Compound	Space group	Functional	Remark	Electron band mass [m_e]
AgAlSnTe3S	P1	DFT (PBEsol)	-	0.39
Rb2CsNbS4	I-42m	SG4	-	1.11
Sr2Ca4TeSe5	C2	AM05	doubtful	0.38
Rb2CdZnF6	Fm-3m	MS2	-	0.43